With Boltzmann equation in PET-MAD, on a structure that the potential relaxed and DFT didn't, with Na's mass set to 6.9, we obtain for NaGa3SnP4 (P3m1) (temperature: 300, mass of: Na, mass: 6.9) an average lattice thermal conductivity at 300 K from the Boltzmann transport equation (machine-learned potential, mass of one element changed) of 10.35 W/(m·K), a largest principal value of the MLIP-BTE lattice thermal conductivity tensor at 300 K after mass substitution on one element of 14.62 W/(m·K), a lowest directional κ_L at 300 K from the phonon Boltzmann transport equation using a machine-learning interatomic potential, with one element's mass modified of 1.82 W/(m·K), a ratio of maximum to minimum directional lattice thermal conductivity at 300 K from the Boltzmann transport equation with a machine learning potential and a modified atomic mass for one element of 8.04, an average isotopically pure lattice thermal conductivity at 300 K (BTE, machine-learning potential, atomic mass of one element changed) of 10.99 W/(m·K) and a mean frequency-normalised phonon broadening at 300 K from Boltzmann transport using an ML force field with one element's atomic mass artificially changed of 1.01 %. Calculations on ZnTa2O6 (P42/mnm) (temperature: 300, mass of: Ta, mass: 121.8) with Boltzmann equation in PET-MAD, on a structure that the potential relaxed and DFT didn't, with Ta's mass set to 121.8 yield an average lattice thermal conductivity at 300 K from the Boltzmann transport equation (machine-learned potential, mass of one element changed) of 3.79 W/(m·K), a largest principal value of the MLIP-BTE lattice thermal conductivity tensor at 300 K after mass substitution on one element of 4.10 W/(m·K), a lowest directional κ_L at 300 K from the phonon Boltzmann transport equation using a machine-learning interatomic potential, with one element's mass modified of 3.18 W/(m·K), a ratio of maximum to minimum directional lattice thermal conductivity at 300 K from the Boltzmann transport equation with a machine learning potential and a modified atomic mass for one element of 1.29, an average isotopically pure lattice thermal conductivity at 300 K (BTE, machine-learning potential, atomic mass of one element changed) of 3.80 W/(m·K) and a mean frequency-normalised phonon broadening at 300 K from Boltzmann transport using an ML force field with one element's atomic mass artificially changed of 5.90 %. With Boltzmann equation in PET-MAD, on a structure that the potential relaxed and DFT didn't, with Sc's mass set to 175, we obtain for lutetium scandium oxide (LuScO3) (R-3) (temperature: 300, mass of: Sc, mass: 175.0) an average lattice thermal conductivity at 300 K from the Boltzmann transport equation (machine-learned potential, mass of one element changed) of 12.29 W/(m·K), a largest principal value of the MLIP-BTE lattice thermal conductivity tensor at 300 K after mass substitution on one element of 12.33 W/(m·K), a lowest directional κ_L at 300 K from the phonon Boltzmann transport equation using a machine-learning interatomic potential, with one element's mass modified of 12.20 W/(m·K), a ratio of maximum to minimum directional lattice thermal conductivity at 300 K from the Boltzmann transport equation with a machine learning potential and a modified atomic mass for one element of 1.01, an average isotopically pure lattice thermal conductivity at 300 K (BTE, machine-learning potential, atomic mass of one element changed) of 12.29 W/(m·K) and a mean frequency-normalised phonon broadening at 300 K from Boltzmann transport using an ML force field with one element's atomic mass artificially changed of 1.90 %.